DFT results

ZrNbSi (Pnma) by DFT-r2SCAN -> average volume per atom 18.1 A^3/atom